First-principles data

We ran LDA on In2Ga2AlP2As3 (space group Cm) (remark: doubtful: it includes the strain energy of another functional's geometry) and found that its mixing energy relative to In<sub>4</sub>AlP<sub>2</sub>As<sub>3</sub> and Ga<sub>4</sub>AlP<sub>2</sub>As<sub>3</sub> in the Cm structure is 9.153 meV per atom.